Simulation summary

Within r2SCAN, a neutral Y-on-Ga antisite defect (Y$_{Ga}$) (5-fold site) in YGa$_6$ [No. 125] (28-atom cell, Ga-rich) (remark: doubtful) is found to have a formation energy of 3.5 eV. Within PBEsol, a neutral Pt vacancy defect (Vac$_{Pt}$) (next to 3 Ga, 4 Pt and 4 Y) in Y$_2$Pt$_3$PdGa$_2$ [No. 156] (32-atom cell, from the pure elements) is found to have a formation energy of 1.7 eV.